crystal  case  method  remark  result
F_O in a-InGaZnO4 (cooling rate 3 K/ps)  at an O site originally bonded to Zn at 1.99 Å, In at 2.03 Å, In at 2.05 Å, Fermi level at the conduction band minimum, against ½F2 and ½O2  DD-PBE0  a learned potential made the glass; not checked against measurements; one site in one model  formation energy (charge +1) -0.58 eV
cyclic C(CH2CH3)(O)CCCHCH adsorbed on the Ru(10-15) surface  -  r²SCAN+rVV10//rev-vdW-DF2  the same calculation in rev-vdW-DF2 missed its lab check  formation energy (against CH4(g), H2O(g) and H2(g)) 6.58 eV
Mo(cyclo[C(CHCH3)CHCHCHCHCH])(PhEt) adsorbed on Mo(110) precovered with 4.6 CN per nm²  1.75 nm² cell, PhEt: ethylbenzene  optB88-vdW//rev-vdW-DF2  the same calculation in rev-vdW-DF2 missed its lab check on clean surfaces  formation energy (against Mo(s), CH4(g) and H2(g)) 14.62 eV